r2SCAN predicts that stannite-type copper zinc tin sulfide has a total-energy difference E − E_I-4 of 2.73 meV/atom.